DFT results

Calculations on Co(acac)3 adsorbed on Co/Si-terminated CoSi2(110) (acac: acetylacetonate) with detailed balance with unit sticking on rev-vdW-DF2 (remark: this method missed its lab check on binding energies) yield a log10 of the desorption rate constant in s⁻¹ (200 °C) of 2.0, a log10 of the desorption rate constant in s⁻¹ (300 °C) of 5.7 and a log10 of the desorption rate constant in s⁻¹ (400 °C) of 8.2.
Calculations on the O vacancy in monoclinic ZrO2 (4-fold coordinated O site, defect charge +2) with r2SCAN + T-matrix (remark: not checked against measurements; the defect's scattering is probably a little low; a charged defect's resonance can depend on the cell's size; the host's anharmonic force constants fit less well than usual; a lower structure may have been missed; this charge state may not be the stable one) yield a lowest resonant phonon-scattering frequency (sharp or broad, from the scattering phase shifts) of 5.9 THz.
Calculations on P63mc 4H-SiC with 6.25% Mg occupancy of the Si sublattice (3.0×10²¹ cm⁻³) (periodic array of neutral dopants, site beside 4 C (quasi-cubic), at the undoped r2SCAN lattice, site symmetry 3m) with r²SCAN (remark: not checked against measurements; another form is close in energy, and other methods may prefer it) yield a mean nearest-neighbor distance of Mg of 2.084 Å, a shortest nearest-neighbor distance of Mg of 2.075 Å, a longest nearest-neighbor distance of Mg of 2.087 Å, a displacement of Mg from the lattice site of 0.02 Å, a magnetic moment per dopant of 2 μB and a mean nearest-neighbor distance of the replaced atom in the undoped host of 1.885 Å.
With rev-vdW-DF2, we obtain for MoF6* + SiI3* → MoF5* + SiFI3* over the Mo/Si-terminated (110) surface of the tetragonal polymorph of MoSi2 (remark: this method missed its lab check; the path may rise further; only an estimate, as no saddle converged) an activation barrier from the separately adsorbed reactants of 0.39 eV.